DFT results

Crystal  Symmetry  Method  Largest local moment [Bohr magnetons]  Magnetization [T]  Magnitude of the spin polarisation P at the Fermi energy [%]  Lowest energy among non-FM spin configurations, referenced to FM [meV per magnetic atom]
TaFeSi₂  Immm, #71  r²SCAN  1.18  0.00  0.00  -33